DFT results

Within r2SCAN + spin-orbit coupling, Hf3MnSb2Zr3 in P-62m, hexagonal is found to have a magnetic anisotropy constant K of 1.14 MJ/m³ and a MAE of 1.4 meV per magnetic atom. Within HSE06 hybrid DFT, Cu2VO3(PO4) in Cm is found to have a maximum absolute local magnetic moment on Cu (atomic-sphere integration) of 0.77 μB.